Computed values

1. H_i defect in amorphous In-Ga-Zn oxide, cation ratio In:Ga:Zn = 10:1:1, average over 4 sites with 1 In around the site: HSE06 (remark: a learned potential made the glass; probably too shallow; leaves out levels buried in the valence band) filled Kohn-Sham level of H relative to the conduction band minimum (charge -1) -1.60 eV
2. hydrogen interstitial defect in a-Ga-Zn-O, Ga/Zn = 1/1, 6-site average, local environment 1 Ga + 1 Zn: HSE06 (remark: a learned potential made the glass; probably too shallow; leaves out levels buried in the valence band) filled Kohn-Sham level of H relative to the conduction band minimum (charge -1) -2.40 eV
3. H_i defect in amorphous In-Ga-Zn oxide, cation ratio In:Ga:Zn = 2:1:1, average over 4 sites with 1 In around the site: HSE06 (remark: a learned potential made the glass; probably too shallow; leaves out levels buried in the valence band) filled Kohn-Sham level of H relative to the conduction band minimum (charge -1) -1.97 eV
4. hydrogen interstitial defect in a-In-Zn-O, In/Zn = 5/1, averaged over sites: HSE06 (relaxed in HSE06) (remark: a learned potential made the glass; probably too shallow; leaves out levels buried in the valence band, so may be too shallow) filled Kohn-Sham level of H relative to the conduction band minimum (charge -1) -1.57 eV
5. interstitial H in amorphous In2O3, mean over sites: HISS (remark: a learned potential made the glass; leaves out levels buried in the valence band, so may be too shallow) filled Kohn-Sham level of H relative to the conduction band minimum (charge -1) -2.33 eV
6. hydrogen interstitial defect in a-Ga-Zn-O, Ga/Zn = 1/5, average over 12 sites with 2 Zn around the site: HSE06 (remark: a learned potential made the glass; probably too shallow; leaves out levels buried in the valence band) filled Kohn-Sham level of H relative to the conduction band minimum (charge -1) -2.06 eV
7. H_i defect in amorphous In-Ga-Zn oxide, cation ratio In:Ga:Zn = 1:1:2, 8-site average, local environment 1 In + 1 Zn: HSE06 (remark: a learned potential made the glass; probably too shallow; leaves out levels buried in the valence band) filled Kohn-Sham level of H relative to the conduction band minimum (charge -1) -1.97 eV
8. interstitial H in amorphous In-Ga-Zn oxide (In:Ga:Zn = 3:2:1), mean over 5 sites with 1 In + 1 Zn around the site: HSE06 (remark: a learned potential made the glass; probably too shallow; leaves out levels buried in the valence band) filled Kohn-Sham level of H relative to the conduction band minimum (charge -1) -1.90 eV